Calculated properties

AM05 run on RuCuAl (F-43m, #216), Ga_Al, 1 in 8 (remark: doubtful: it includes the strain energy of another functional's geometry) finished: substitution energy = 0.26 eV
PBEsol run on Ti3C2Si (P63/mmc, #194), N_C, 1 in 16 finished: substitution energy = -2.13 eV